Computed values

PBEsol run on Sc3GaB5Al3N12 (P31m, #157) (remark: doubtful: the cell and its end members may not have kept one structure) finished: mixing energy relative to ScGa2AlN4 and ScB2AlN4 in the P3m1 structure = -5.720 meV atom⁻¹
optB86b-vdW run on ordered Sc0.75Ga0.5Al0.75BN3 (P3, #143) (remark: doubtful: it includes the strain energy of another functional's geometry) finished: mixing energy relative to ScGa2AlN4 and ScB2AlN4 in the P3m1 structure = -18.26 meV atom⁻¹